CsDyZnSe₃ [Cmcm, No. 63] by r2SCAN+rVV10 -> electron DOS effective mass 0.87 m₀, effective density of states for electrons at room temperature 2e+19 cm⁻³, E_CB2 − E_CB1 0.25 eV, hole mass 0.66 m₀, hole DOS mass m_dh 1.2 m₀, N_v at room temperature 3.1e+19 cm⁻³
K₂Sc₂SnSe₆ [C2/m, No. 12] by r2SCAN+rVV10 -> electron DOS effective mass 1.8 m₀, effective density of states for electrons at room temperature 5.9e+19 cm⁻³, E_CB2 − E_CB1 1.38 eV, hole mass 0.89 m₀, hole DOS mass m_dh 2.0 m₀, N_v at room temperature 7.3e+19 cm⁻³
H6Si2O [P212121] by r2SCAN+rVV10 -> electron DOS effective mass 2.2 m₀, effective density of states for electrons at room temperature 8.2e+19 cm⁻³, E_CB2 − E_CB1 0.00 eV, hole mass 5.6 m₀, hole DOS mass m_dh 7.7 m₀, N_v at room temperature 5.3e+20 cm⁻³
Ba2NdMoO6 [P-1] by r2SCAN+U -> electron DOS effective mass 1.8 m₀, effective density of states for electrons at room temperature 6.2e+19 cm⁻³, energy separation to the next conduction band of the same spin 0.18 eV, hole mass 4.4 m₀, hole DOS mass m_dh 6.0 m₀, N_v at room temperature 3.7e+20 cm⁻³
bismuth scandate [Pnma, No. 62] by r²SCAN -> electron DOS effective mass 0.67 m₀, effective density of states for electrons at room temperature 1.4e+19 cm⁻³, E_CB2 − E_CB1 0.82 eV, hole mass 1.9 m₀, hole DOS mass m_dh 5.9 m₀, N_v at room temperature 3.6e+20 cm⁻³
CsNi(SeO₄)₂ [R-3, No. 148] by r2SCAN+U -> electron DOS effective mass 9.5 m₀, effective density of states for electrons at room temperature 7.4e+20 cm⁻³, energy separation to the next conduction band of the same spin 1.96 eV, hole mass 14 m₀, hole DOS mass m_dh 13 m₀, N_v at room temperature 1.1e+21 cm⁻³
neodymium ferroborate [R32, No. 155] by r2SCAN+U -> electron DOS effective mass 21 m₀, effective density of states for electrons at room temperature 2.4e+21 cm⁻³, energy separation to the next conduction band of the same spin 0.00 eV, hole mass 3.3 m₀, hole DOS mass m_dh 3.3 m₀, N_v at room temperature 1.5e+20 cm⁻³
monoclinic silver monoxide by r²SCAN -> electron DOS effective mass 2.0 m₀, effective density of states for electrons at room temperature 7e+19 cm⁻³, E_CB2 − E_CB1 0.66 eV, hole mass 1.4 m₀, hole DOS mass m_dh 3.3 m₀, N_v at room temperature 1.5e+20 cm⁻³
NaCd₂F₅ [Cmcm, No. 63] by r²SCAN -> electron DOS effective mass 0.54 m₀, effective density of states for electrons at room temperature 1e+19 cm⁻³, E_CB2 − E_CB1 1.18 eV, hole mass 3.7 m₀, hole DOS mass m_dh 7.5 m₀, N_v at room temperature 5.2e+20 cm⁻³
SnTe₃O₈ [Ia-3, No. 206] by r²SCAN -> electron DOS effective mass 0.87 m₀, effective density of states for electrons at room temperature 2e+19 cm⁻³, E_CB2 − E_CB1 0.26 eV, hole mass 12 m₀, hole DOS mass m_dh 20 m₀, N_v at room temperature 2.2e+21 cm⁻³
LaHgO₂Br [P2₁/m, No. 11] by r²SCAN -> electron DOS effective mass 0.61 m₀, effective density of states for electrons at room temperature 1.2e+19 cm⁻³, E_CB2 − E_CB1 0.93 eV, hole mass 2.6 m₀, hole DOS mass m_dh 4.0 m₀, N_v at room temperature 2e+20 cm⁻³
Tl₂PdI₄ [P4/mmm, No. 123] by r2SCAN+rVV10 -> electron DOS effective mass 0.70 m₀, effective density of states for electrons at room temperature 1.5e+19 cm⁻³, E_CB2 − E_CB1 2.80 eV, hole mass 0.54 m₀, hole DOS mass m_dh 0.51 m₀, N_v at room temperature 9.2e+18 cm⁻³
terbium stannate [Fd-3m, No. 227] by r²SCAN -> electron DOS effective mass 0.35 m₀, effective density of states for electrons at room temperature 5.3e+18 cm⁻³, E_CB2 − E_CB1 1.63 eV, hole mass 1.9 m₀, hole DOS mass m_dh 4.4 m₀, N_v at room temperature 2.3e+20 cm⁻³
Ra2La2NiW2O12 [R-3m] by r2SCAN+U -> electron DOS effective mass 6.5 m₀, effective density of states for electrons at room temperature 4.2e+20 cm⁻³, energy separation to the next conduction band of the same spin 0.07 eV, energy separation to the opposite-spin conduction band minimum 0.00 eV, hole mass 2.0 m₀, hole DOS mass m_dh 5.0 m₀
nickel orthophosphate [P-1, No. 2] by r2SCAN+U -> electron DOS effective mass 21 m₀, effective density of states for electrons at room temperature 2.5e+21 cm⁻³, energy separation to the next conduction band of the same spin 0.77 eV, hole mass 4.2 m₀, hole DOS mass m_dh 4.9 m₀, N_v at room temperature 2.7e+20 cm⁻³
TlHg₂UI₆ [R-3, No. 148] by r2SCAN+U -> electron DOS effective mass 3.5 m₀, effective density of states for electrons at room temperature 1.7e+20 cm⁻³, energy separation to the next conduction band of the same spin 0.01 eV, hole mass 4.7 m₀, hole DOS mass m_dh 5.4 m₀, N_v at room temperature 3.1e+20 cm⁻³
BaP₃ [C2/m, No. 12] by r²SCAN -> electron DOS effective mass 0.31 m₀, effective density of states for electrons at room temperature 4.3e+18 cm⁻³, E_CB2 − E_CB1 0.48 eV, hole mass 0.34 m₀, hole DOS mass m_dh 0.53 m₀, N_v at room temperature 9.5e+18 cm⁻³
Ra₂SrTeO₆ [Fm-3m, No. 225] by r²SCAN -> electron DOS effective mass 0.38 m₀, effective density of states for electrons at room temperature 5.9e+18 cm⁻³, E_CB2 − E_CB1 1.55 eV, hole mass 3.0 m₀, hole DOS mass m_dh 12 m₀, N_v at room temperature 1e+21 cm⁻³
YCdInS₄ [Imma, No. 74] by r²SCAN -> electron DOS effective mass 0.20 m₀, effective density of states for electrons at room temperature 2.2e+18 cm⁻³, E_CB2 − E_CB1 0.37 eV, hole mass 1.1 m₀, hole DOS mass m_dh 1.9 m₀, N_v at room temperature 6.8e+19 cm⁻³
PdSBr₂ [P-1, No. 2] by r2SCAN+rVV10 -> electron DOS effective mass 2.3 m₀, effective density of states for electrons at room temperature 9e+19 cm⁻³, E_CB2 − E_CB1 0.02 eV, hole mass 1.5 m₀, hole DOS mass m_dh 3.5 m₀, N_v at room temperature 1.6e+20 cm⁻³
rhombohedral Ca3SiO5 [R3m] by r²SCAN -> electron DOS effective mass 0.53 m₀, effective density of states for electrons at room temperature 9.7e+18 cm⁻³, E_CB2 − E_CB1 1.28 eV, hole mass 3.6 m₀, hole DOS mass m_dh 4.7 m₀, N_v at room temperature 2.6e+20 cm⁻³
Ba₃LaAl₂O₈ [P2/c, No. 13] by r²SCAN -> electron DOS effective mass 9.7 m₀, effective density of states for electrons at room temperature 7.5e+20 cm⁻³, energy separation to the next conduction band of the same spin 0.04 eV, hole mass 9.7 m₀, hole DOS mass m_dh 11 m₀, N_v at room temperature 8.6e+20 cm⁻³
SnNbMoO₆ [P4₂nm, No. 102] by r2SCAN+U -> electron DOS effective mass 3.7 m₀, effective density of states for electrons at room temperature 1.8e+20 cm⁻³, energy separation to the next conduction band of the same spin 0.36 eV, hole mass 3.4 m₀, hole DOS mass m_dh 8.4 m₀, N_v at room temperature 6.1e+20 cm⁻³
Hf7TiO16 [P-1] by r²SCAN -> electron DOS effective mass 17 m₀, effective density of states for electrons at room temperature 1.8e+21 cm⁻³, E_CB2 − E_CB1 0.02 eV, hole mass 2.6 m₀, hole DOS mass m_dh 3.9 m₀, N_v at room temperature 1.9e+20 cm⁻³